Crystal & Space group & Case & Functional & Result \\
\hline
ScIn5S4 & P2/m & no spin & r2SCAN+rVV10 & cell volume per atom 24.8 Å3/atom \\
B2 Mn1 Mo2 & P4/mbm & - & r2SCAN+rVV10 & magnetic moment 0.00 μB per atom \\
B12 Be1 N2 & R-3m & - & DFT (r2SCAN) & B$_0$ 248 GPa \\
La2 O9 Re3 & I23 & - & hybrid DFT (HSE06) & formation energy -2.26 eV/atom \\
BiNbO3 & P21 & - & r2SCAN+rVV10 & ρ 7.03 g/cc; E$_{hull}$ (compound itself excluded from the hull) 63 meV per atom; cohesive energy 5.82 eV/atom \\
Al3 Pt2 Si1(111) slab & Pn-3m & - & DFT (r2SCAN) & E$_{surf}$ 1.31 J/m² \\
Al1 As1 O6 Zn2 & Cmcm & - & r2SCAN+rVV10 & formation energy -2.02 eV/atom \\
RbLiFe2O4 & P21/c & - & r2SCAN+U & cell volume per atom 15.2 Å3/atom \\